{"compound": "one Pd atom on free-standing monolayer 1H-MoS2 with Nb in place of one Mo", "system": "where it lands, in a periodic sheet of 81 atoms", "method": "HSE06+rVV10 on r2SCAN+rVV10 geometries", "energy of the highest occupied state referenced to the atom-side vacuum level [eV]": -6.13, "LUMO energy referenced to vacuum at the atom-bearing face [eV]": -5.45}
{"compound": "one Ta atom on free-standing pristine monolayer 1T-PtS2", "system": "where it lands, in a periodic sheet of 48 atoms", "method": "HSE06+rVV10 on r2SCAN+rVV10 geometries", "remark": "the spin state depends on the k-mesh", "energy of the highest occupied state referenced to the atom-side vacuum level [eV]": -5.42, "LUMO energy referenced to vacuum at the atom-bearing face [eV]": -4.73}